Computed values

B3LYP-D4/C-PCM run on third intermediate in the aqueous cleavage of the Si-O bond of SiF3-OTi(OH)3 (a cluster model of a silicate of Ti) by water (helped by H3PO4), 3 further explicit waters, etchant at 1 mol/L, associative path; at this point: adduct finished: Si-O distance (bond to the leaving group) = 1.739 Å
B3LYP-D4/C-PCM run on second transition state in the aqueous cleavage of the Si-O bond of Si(C(CH3)3)(OH)2-OSiH3 (a cluster model of a low-k film or a silane's monolayer) by water (helped by H3PO4), 3 further explicit waters, etchant at 1 mol/L, associative path; at this point: Si-O breaks and H transfer (remark: a structure keeps a stray imaginary mode) finished: Si-O distance (bond to the leaving group) = 2.031 Å, magnitude of the imaginary frequency = 586 cm-1
B3LYP-D4/C-PCM run on first transition state in the aqueous cleavage of the Si-O bond of Si(NH2)(OH)2-OSiH3 (a cluster model of silicon oxynitride) by HF with H3PO4, 3 further explicit waters, etchant at 1 mol/L, its parts already together, associative path; at this point: Si-F forms finished: Si-O distance (bond to the leaving group) = 1.605 Å, magnitude of the imaginary frequency = 55 cm-1, Si-F distance (forming bond) = 2.629 Å, angle between the forming bond and the bond to the leaving group = 84 degrees
ωB97X-D3(BJ) run on transition state of the gas-phase ligand metathesis of TaH(CH3O)4 with SiH4 yielding TaH2(CH3O)3 and SiH3OCH3, singlet-state reaction finished: Si-O distance (forming bond) = 2.11 Å, Si-O Mayer bond order (forming bond) = 0.35
B3LYP-D4/C-PCM run on second transition state in the aqueous cleavage of the Si-O bond of Si(CH2Cl)(CH3)2-OSiH3 (a cluster model of a silylated oxide or low-k film) by F⁻, 3 further explicit waters, etchant at 1 mol/L, associative path; at this point: Si-O breaks finished: Si-O distance (bond to the leaving group) = 2.385 Å, magnitude of the imaginary frequency = 91 cm-1
B3LYP-D4/C-PCM run on the first transition state in the aqueous cleavage of the Si-O bond of Si(OSiH3)2(O⁻)-OSiH3 (a cluster model of SiO2 in an alkali) by HF with H3O⁺, 3 further explicit waters, etchant at 1 mol/L, its parts already together, associative path; at this point: Si-F forms and H transfer finished: Si-O distance (bond to the leaving group) = 1.633 Å, magnitude of the imaginary frequency = 151 cm-1, Si-F distance (forming bond) = 2.215 Å, angle between the forming bond and the bond to the leaving group = 81 degrees
B3LYP-D4/C-PCM run on intermediate 3 for Si-O bond breaking by aqueous F⁻ in the SiO2 model cluster SiF3-OSiH3, 1 further explicit water, etchant at 1 mol/L, associative path; at this point: adduct finished: Si-O distance (bond to the leaving group) = 2.061 Å
B3LYP-D4/C-PCM run on third intermediate in the aqueous cleavage of the Si-O bond of Si(OH)3-OH by H3PO4, 4 further explicit waters, etchant at 1 mol/L, associative path; at this point: adduct finished: Si-O distance (bond to the leaving group) = 2.057 Å
B3LYP-D4/C-PCM run on the first intermediate in the aqueous cleavage of the Si-O bond of Si(C(CH3)3)(OH)2-OSiH3 (a cluster model of a low-k film or a silane's monolayer) by HF with H3O⁺, 3 further explicit waters, etchant at 1 mol/L, its parts already together, associative path; at this point: adduct finished: Si-O distance (bond to the leaving group) = 1.658 Å, Si-F distance (new bond) = 1.714 Å, angle between the new bond and the bond to the leaving group = 93 degrees
B3LYP-D4/C-PCM run on first transition state in the aqueous cleavage of the Si-O bond of Si(CH3)3-OH (a cluster model of a low-k organosilicate) by water (helped by H3PO4), 3 further explicit waters, etchant at 1 mol/L, associative path; at this point: Si-O forms and H transfer finished: Si-O distance (bond to the leaving group) = 1.878 Å, magnitude of the imaginary frequency = 78 cm-1, Si-O distance (forming bond) = 2.313 Å, angle between the forming bond and the bond to the leaving group = 176 degrees
B3LYP-D4/C-PCM run on intermediate in the aqueous cleavage of the Si-O bond of Si(SiH3)3-OH (a cluster model of silicon) by OH⁻, 3 further explicit waters, etchant at 1 mol/L, associative path; at this point: adduct finished: Si-O distance (bond to the leaving group) = 1.700 Å
B3LYP-D4/C-PCM run on aqueous Si–O cleavage intermediate of Si(OSiH3)F2-OSiH3 (cluster model for SiO2) with H3PO4 as the attacking reagent, no further explicit waters, etchant at 1 mol/L, associative path; at this point: adduct finished: Si-O distance (bond to the leaving group) = 1.666 Å